{"formula": "Mg4HgS2Se3", "sg": "R3m", "case": "+2.4% shear strain between [11-20] and [0001]", "xc": "DFT (PBEsol)", "lowest ω_opt(Γ) (< 0 if imaginary) [cm^-1]": 21.16}
{"formula": "W₃Ru", "sg": "Immm", "xc": "DFT (r2SCAN)", "crystal density [g cm⁻³]": 17.56, "mean nearest-neighbour distance [Å]": 2.669, "unit cell dimension a [Å]": 3.127, "b-axis length [Å]": 4.467, "unit cell dimension c [Å]": 8.835, "avg. NN distance at the W site (8 neighbors) [Å]": 2.708}
{"formula": "AlSc2Zr", "sg": "P4/mmm", "xc": "PET-MAD-S 1.6 (machine-learned potential)", "remark": "without LO-TO splitting", "highest-frequency Γ mode without LO–TO splitting [cm^-1]": 280}
{"formula": "Ca₃AlO", "sg": "Pm-3m", "xc": "SG4", "volume [Å³/atom]": 22.1}
{"formula": "SnGe₄Si", "sg": "P3m1", "xc": "hybrid DFT (HSE06)", "calculated bandgap energy [eV]": 0.17}
{"formula": "SrCaTi2N4", "sg": "P4mm", "xc": "DFT (PBEsol)", "volume [Å³/atom]": 13.7}
{"formula": "BaHOBr", "sg": "P63mc", "xc": "HSEsol+SOC", "lowest ω_opt(Γ) (< 0 if imaginary) [cm^-1]": 21.50}
{"formula": "Ta₅V", "sg": "P4/mmm", "xc": "r2SCAN+D3(BJ)-ATM", "calculated bandgap energy [eV]": 0.00}
{"formula": "PbTl₂Se₂O₈", "sg": "R-3m", "xc": "DFT (PBEsol)", "volume [Å³/atom]": 16.2}
{"formula": "3R delafossite YCuO₂", "xc": "r2SCAN+D3(BJ)", "volume [Å³/atom]": 15.2}
{"formula": "BeZnSn2As4", "sg": "I-4", "xc": "PET-OMat-S+D3(BJ) (machine-learned potential)", "lowest ω_opt(Γ) (< 0 if imaginary) [cm^-1]": 63.98, "average κL at 300 K [W/m-K]": 15.45, "basal-plane (⊥ c) lattice thermal conductivity at T = 300 K [W/m-K]": 16.12, "lattice thermal conductivity κL along c at 300 K [W/m-K]": 14.11, "isotropic average of the lattice thermal conductivity tensor at 300 K in the absence of isotopic disorder [W/m-K]": 16.13}
{"formula": "Y₂CoPtB", "sg": "P4/mmm", "case": "+3% biaxial strain in the (110) plane, other dimensions held", "xc": "DFT (r2SCAN)", "lowest ω_opt(Γ) (< 0 if imaginary) [cm^-1]": -30.18}